Computed values

| formula | symmetry | method | remark | magnetic moment [μB per atom] |
|---|---|---|---|---|
| Al3WMo4O20 | P-1, No. 2 | r2SCAN+U | the magnetic order is undecided | 0.0 |
| Ni5AlGe | P4/mmm, No. 123 | r²SCAN | the magnetic order is undecided | 0.0 |
| Co5NbTe4 | Cm, No. 8 | r²SCAN | - | 0.2 |
| PdSiSe3 | C2/m | r2SCAN+rVV10 | - | 0.0 |
| niobium(V) oxide | Pbam, No. 55 | rev-vdW-DF2 | - | 0.0 |
| NiZn3 | Pm-3m | r²SCAN | - | 0.0 |
| iron trialuminide | P42/mnm, No. 136 | r²SCAN | - | 0.0 |
| Ag3VTe4 | P-43m, No. 215 | r²SCAN | - | 0.0 |
| Nb2MoAu2 | I4/mmm, No. 139 | optB86b-vdW | - | 0.0 |
| KCuMgTe2 | P3m1, No. 156 | r²SCAN | - | 0.0 |
| Ba4N2Cl | R-3m, No. 166 | r2SCAN+rVV10 | - | 0.0 |
| La2MgS4 | Fd-3m, No. 227 | HSE | - | 0.0 |
| CsRhTe2 | R-3m, No. 166 | r2SCAN+rVV10 | - | 0.0 |
| Ni4GeP | Pnma, No. 62 | r²SCAN | - | 0.0 |
| Mg5Zn7O12 | Pm | r2SCAN+rVV10 | - | 0.0 |
| La2YSi2 | P4/mbm, No. 127 | r²SCAN | the magnetic order is undecided | 0.1 |